Crystal  Symmetry  System  Method  Result
Li₂ZnMo₂O₈  R3  -  DFT-HSE06  theoretical band gap 5.6 eV
K7Sc8SbSe18  C2/m  (30-1) surface  r2SCAN+rVV10  work function 4.9 eV
MgPtCl₄  Cmmm  -  DFT-HSE06  theoretical least direct gap 2.95 eV
AgFeMo2O8  C2/c  (001) surface, on: cation  r2SCAN+U  adsorption energy of H2O on a metal or metalloid ion -0.93 eV; adsorption energy of NH3 on a metal or metalloid ion -1.29 eV; adsorption energy of H2O on a metal or metalloid ion less that of NH3 0.36 eV
BaNb₄O₆  P4/mmm  -  DFT-r2SCAN  net magnetic moment 0.0 μB/atom
LiYMgBN₃  P3m1  -  DFT-r2SCAN  density 3.29 g/cm³; energy above competing phases 75 meV/atom; cohesive energy 5.25 eV/atom
Nb₁₁VB₂₃H  P1  -  DFT-r2SCAN  bulk modulus 288 GPa
ordered LiGa₀.₈Al₂.₂O₂N₂  Pmc2₁  -  HSEsol  formation energy -2.0 eV/atom
Co₈Au  I4/mmm  -  DFT-r2SCAN  formation energy 0.1 eV/atom
clathrate-I Ge₁₅P₈Te₄  -  -  r2SCAN+rVV10  volume 20 Å³/atom
chromatite (CaCrO₄)  -  -  DFT-HSE06  theoretical band gap 3.7 eV
hexagonal Y₂O₂S  P3̄m1  -  r2SCAN+rVV10  shear modulus 72 GPa; Young's modulus 183 GPa
Al₃F₁₁  C2/c  -  DFT-r2SCAN  volume 11 Å³/atom
Sc₂Fe₃Al  P6₃/mmc  -  DFT-r2SCAN  net magnetic moment 0.0 μB/atom
CsY10O10  I4/mmm  -  r2SCAN+rVV10  density 3.96 g/cm³
ScBeAlSiC₃  P6₃mc  -  GW (G0W0 from r2SCAN)  theoretical band gap 0.9 eV